DFT results

formula	symmetry	case	theory	remark	result
m-phase HfO2 (P21/c) containing lanthanum at 6.25% and tungsten at 3.12% of all cations	-	stress-free, one quasi-random Hf29La2WO64 cell	r2SCAN	not checked against measurements	energy relative to the polar Pca21 phase -38.8 meV per formula unit
α-quartz silicon dioxide	-	P–C defect pair (P_Si–C_O), charge +1, spin 1, about C1 symmetry, nucleus: O with 2 Si at 1.60 to 1.62 Å, 2.79 Å from the atom with the most spin	HSE06	-	principal ¹⁷O hyperfine value (smallest in size) 0.61 MHz; principal ¹⁷O hyperfine value (middle in size) 1.57 MHz; principal ¹⁷O hyperfine value (largest in size) -5.22 MHz; core-polarization part of the isotropic ¹⁷O hyperfine coupling 1.87 MHz
Cl-covered Si(110)	-	reaction P(SiH3)3(g) + Cl* → P(SiH3)2* + SiH3Cl(g) (exchange with a surface group; the two bonds swap partners) at a surface Si atom, 1.25 nm² cell	ωB97M-V//r2SCAN+rVV10	not checked against measurements; includes the strain of a crowded layer	adsorption energy before reaction (negative if bound) -0.47 eV; reaction energy (from the separated reactants to the separated products) 0.39 eV; reaction energy (from the separated reactants to the adsorbed products, before desorption) 0.14 eV; desorption energy of the gaseous product 0.25 eV
zinc(II) oxide	P63mc	Te_O at the (10-10) IDB* inversion domain boundary, charge 0	HSE06 on r2SCAN geometries	not checked against measurements	segregation energy (on the site nearest the fault plane, negative if bound) 0.093 eV; segregation energy (on the lowest site near the fault, negative if bound) -0.021 eV
Y–Hf pair (neutral atoms, isolated)	-	lowest electronic state found, spin-unrestricted	scalar-relativistic r2SCAN	-	expectation value of S² (1.4 Å apart) 3.76; expectation value of S² (1.5 Å apart) 3.77; expectation value of S² (1.6 Å apart) 3.78; expectation value of S² (1.8 Å apart) 0.77; expectation value of S² (2 Å apart) 0.77; expectation value of S² (2.2 Å apart) 0.77
SiI2OH* dissociation to SiI2* + OH* on Si-terminated MoSi2(112) (tetragonal phase)	-	-	optB88-vdW//rev-vdW-DF2	the same calculation in rev-vdW-DF2 missed its lab check; the saddle is mainly another motion than the bond's breaking	activation barrier from the adsorbed reactant 0.12 eV
the 180° domain wall on (21-30) in wurtzite ZnSe	-	an IDB* with a kink every 2½ cells, whose step moves those kinks	r2SCAN+rVV10	not checked against measurements; small changes of the gap are unreliable	calculated band gap (of a single domain, on the supercell's k-mesh) 1.94 eV; calculated band gap (with the walls, on the supercell's k-mesh) 1.97 eV; valence band edge relative to a single domain's -0.01 eV; conduction band edge relative to a single domain's 0.03 eV
reaction star-C4* → CCC* + C* on Co/Si-terminated CoSi(100)	-	star-C4: three bare carbon atoms around a fourth	harmonic transition-state theory on r2SCAN+rVV10//rev-vdW-DF2	the same calculation in rev-vdW-DF2 missed its lab check on barriers; the surface itself rearranges; the slab's lower magnetic state isn't used	log10 of the backward rate constant in s⁻¹ (300 °C, per site at unit coverages) 1.4
adsorbate-free monoclinic ZrO2(-111) surface	-	ordered monolayer of the sulfonic acid C12H26O3S (R-SO3H → RSO3* + H*, R = dodecyl, H* on a surface anion), 2.25 molecules per nm², 1 per cell	BEEF-vdW on rev-vdW-DF2 geometries	not checked against measurements	reaction energy per molecule (from the uncoated surface and the gas, negative if favourable) -3.29 eV
amorphous In-Ga-Zn-O (In:Ga:Zn = 3:1:1)	-	Ga atom (with a share of the trapped electrons; neighbours O at 1.86, 1.89 and 1.94 Å; nearest metal In at 2.71 Å; 1.7 Å from the defect) at an O vacancy (charge 0; the missing O was bonded to 3 In and 1 Ga; nearest metals In at 1.7 Å, Ga at 1.7 Å, In at 2.6 Å, In at 2.8 Å and In at 3.5 Å)	r2SCAN ΔSCF	not checked against measurements; a learned potential made the glass	core-level Ga 2p binding-energy shift (relative to its element's mean in the defect-free film) -0.46 eV
clean Mo(110)	-	ordered monolayer of the sulfonic acid C18H38O3S (R-SO3H → RSO3* + ½ H2, R = octadecyl), 4.77 molecules per nm², 1 per cell	rev-vdW-DF2	this kind of calculation missed its lab check; such tilts were far too large	tilt of the tails from the surface normal 34 degrees
metal-ferroelectric-metal stack of (111)-oriented Pca2_1 HfO2 and Cu(111) electrodes at zero bias	-	6 cation planes thick, fcc Cu strained to fit the film, abrupt single-domain model, polarization counted from cubic fluorite, planes counted from the interface that the polarization points away from	r2SCAN+rVV10	not checked against measurements; the electrode is strained by up to 6.2%; an electrode reconstructed	out-of-plane polar cation-anion offset in cation plane 1 0.14 Å; out-of-plane polar cation-anion offset in cation plane 2 0.16 Å; out-of-plane polar cation-anion offset in cation plane 3 0.16 Å; out-of-plane polar cation-anion offset in cation plane 4 0.16 Å; out-of-plane polar cation-anion offset in cation plane 5 0.16 Å; out-of-plane polar cation-anion offset in cation plane 6 0.19 Å